First-principles data

rhombohedral MgB2C2 [R-3c] was studied in HSE06, where its calculated least direct gap equals 1.40 eV.